Within r2SCAN meta-GGA, Ba2 I1 O6 Tl1 (R3) (at the lattice parameters of Sr₂TlIO₆) is found to have a lowest ω_opt(Γ) (< 0 if imaginary) of -79.33 cm^-1, an ε∞ (isotropic average) of 4.500 and an orientationally averaged refractive index in the long-wavelength limit of 2.121.

the Ca-Pt-In compound CaPtIn₅ (P4/mmm) was studied in DFT (PBEsol), where its lowest ω_opt(Γ) (< 0 if imaginary) equals 65.58 cm^-1, its phonon contribution to the basal-plane electrical resistivity at 300 K equals 13.05 μΩ cm, its phonon-induced electrical resistivity in the c direction at 300 K equals 16.18 μΩ cm, its EPC constant λ equals 0.365 and its electronic mean free path ℓ at 300 K equals 11.73 nm.

the sodium gallium oxide NaGaO₂ (R3̄m) (under biaxial strain of +3% in the (0001) plane) was studied in DFT (PBEsol), where its lowest ω_opt(Γ) (< 0 if imaginary) equals 160.2 cm^-1, its ε∞ (isotropic average) equals 3.709, its orientationally averaged refractive index in the long-wavelength limit equals 1.926 and its refractive index difference ne − no equals -0.231.

Within PET-OMat-S (machine-learned potential), the Ti-Pt-Al compound TiPt₄Al₃ (P4/mmm) is found to have a lowest ω_opt(Γ) (< 0 if imaginary) of -63.41 cm^-1.

Within PET-OMat-S (machine-learned potential), As1 Ga2 In2 N3 (Pmm2) is found to have a lowest ω_opt(Γ) (< 0 if imaginary) of 62.64 cm^-1.

Cu3 Ge2 Si1 Ti3 (P6̄2m) was studied in PET-OMat-S (machine-learned potential), where its lowest ω_opt(Γ) (< 0 if imaginary) equals 117.6 cm^-1.

Within DFT-LDA, As1 Ca1 La1 Te1 (R3m) is found to have a lowest ω_opt(Γ) (< 0 if imaginary) of 97.40 cm^-1.

Within r²SCAN+D3(BJ), the platinum oxide PtO₂ (R3̄m) is found to have a lowest ω_opt(Γ) (< 0 if imaginary) of 522.8 cm^-1.

the Mg-Sc-In compound MgSc₂In (P4/mmm) was studied in PET-OMat-S (machine-learned potential), where its lowest ω_opt(Γ) (< 0 if imaginary) equals 128.6 cm^-1.

ordered In₀.₂₅Ga₀.₂₅Al₀.₅P₀.₅Sb₀.₅ (P2) (+2.4% biaxial (001) strain at constant perpendicular cell length) was studied in PET-OMat-S (machine-learned potential), where its lowest ω_opt(Γ) (< 0 if imaginary) equals 59.30 cm^-1.

Within DFT (PBEsol), Sr2PtAl (R3m) (-1% uniaxial strain along [11-20]) is found to have a lowest ω_opt(Γ) (< 0 if imaginary) of 68.95 cm^-1.

Within MACE-MPA-0+D3(BJ) (machine-learned potential), the scandium gold selenide ScAuSe₂ (P3̄m1) is found to have a lowest ω_opt(Γ) (< 0 if imaginary) of -51.98 cm^-1.

hexagonal InN (uniaxially strained by -0.8% along [112̄0]) was studied in GFN1-xTB (tight binding), where its lowest ω_opt(Γ) (< 0 if imaginary) equals 67.77 cm^-1.

Br1 I1 Pb1 (P2₁/m) (under biaxial strain of +1% in the (100) plane) was studied in rVV10, where its lowest ω_opt(Γ) (< 0 if imaginary) equals 13.92 cm^-1.

Br1 Cl2 Cu2 Hg1 I1 (P1) (under biaxial strain of +0.8% in the (001) plane) was studied in GFN1-xTB (tight binding), where its lowest ω_opt(Γ) (< 0 if imaginary) equals 47.50 cm^-1.

Within r2SCAN meta-GGA, the magnesium gallium hafnium oxide MgGa₂HfO₆ (R3) (uniaxially strained by +1.2% along [112̄0]) is found to have a lowest ω_opt(Γ) (< 0 if imaginary) of 142.9 cm^-1, an ε∞ (isotropic average) of 3.945 and an orientationally averaged refractive index in the long-wavelength limit of 1.986.

the magnesium beryllium zinc oxide MgBeZn₂O₄ (P3m1) was studied in r2SCAN meta-GGA, where its lowest ω_opt(Γ) (< 0 if imaginary) equals 71.85 cm^-1, its ε∞ (isotropic average) equals 3.482, its orientationally averaged refractive index in the long-wavelength limit equals 1.866 and its refractive index difference ne − no equals 0.008.

Within HSE06 hybrid DFT, SiGe (R-3m) is found to have a lowest ω_opt(Γ) (< 0 if imaginary) of 60.72 cm^-1.

Within SevenNet-l3i5 (machine-learned potential), full-Heusler HfPd₂Sn (under biaxial strain of +0.8% in the (001) plane) is found to have a lowest ω_opt(Γ) (< 0 if imaginary) of 57.51 cm^-1.

Within DFT (PBEsol), the Mg-Pt-Zn-Ga compound MgPt₂Zn₂Ga₂ (R3̄m) is found to have a lowest ω_opt(Γ) (< 0 if imaginary) of 54.34 cm^-1, a phonon contribution to the basal-plane electrical resistivity at 300 K of 6.303 μΩ cm, a phonon-induced electrical resistivity in the c direction at 300 K of 33.09 μΩ cm, an EPC constant λ of 0.345 and an electronic mean free path ℓ at 300 K of 14.70 nm.

the copper tin chloride Cu₂SnCl₆ (R3) was studied in rVV10, where its lowest ω_opt(Γ) (< 0 if imaginary) equals 62.55 cm^-1.

Cd2 Hg1 S1 Se2 (P3m1) was studied in r2SCAN meta-GGA, where its lowest ω_opt(Γ) (< 0 if imaginary) equals -94.72 cm^-1.

Within SevenNet-l3i5 (machine-learned potential), As1 Hf4 N2 Te1 (P6̄m2) is found to have a lowest ω_opt(Γ) (< 0 if imaginary) of 43.05 cm^-1.

La1 N1 Rh2 Si2 (I4/mmm) (under biaxial strain of +4.5% in the (100) plane) was studied in DFT (PBEsol), where its lowest ω_opt(Γ) (< 0 if imaginary) equals 90.39 cm^-1.

the Cd-Ag-Bi compound CdAgBi (P6₃mc) was studied in HSE06 hybrid DFT, where its lowest ω_opt(Γ) (< 0 if imaginary) equals 35.77 cm^-1.

the scandium gallium aluminum nitride ScGaAlN₃ (Imm2) (2.5 GPa) was studied in DFT (PBEsol), where its lowest ω_opt(Γ) (< 0 if imaginary) equals 167.4 cm^-1, its average lattice thermal conductivity at 300 K equals 9.442 W m-1 K-1 and its isotropic average of the lattice thermal conductivity tensor at 300 K in the absence of isotopic disorder equals 9.464 W m-1 K-1.

C1 Si3 (P3̄m1) was studied in DFT-LDA, where its lowest ω_opt(Γ) (< 0 if imaginary) equals 97.12 cm^-1.

the titanium silver hydride Ti₂AgH₂ (I4/mmm) (at the lattice parameters of Ti₂FeH₂) was studied in r2SCAN meta-GGA, where its lowest ω_opt(Γ) (< 0 if imaginary) equals 182.8 cm^-1.

Ba1 Br1 Lu1 O6 (P312) (6 GPa) was studied in r2SCAN meta-GGA, where its lowest ω_opt(Γ) (< 0 if imaginary) equals -67.64 cm^-1, its ε∞ (isotropic average) equals 3.651 and its orientationally averaged refractive index in the long-wavelength limit equals 1.911.

Cl1 F3 H2 Na2 (Pm) (under biaxial strain of +4.5% in the (001) plane) was studied in MACE-MPA-0 (machine-learned potential), where its lowest ω_opt(Γ) (< 0 if imaginary) equals 55.67 cm^-1.

ordered W₂Si₀.₂₅Ge₀.₇₅ (P422) was studied in DFT (PBEsol), where its lowest ω_opt(Γ) (< 0 if imaginary) equals 83.92 cm^-1.

the Ir-Cu-Zn-Al compound IrCuZnAl (I4̄m2) was studied in PET-OMAD-S (machine-learned potential), where its lowest ω_opt(Γ) (< 0 if imaginary) equals 124.0 cm^-1.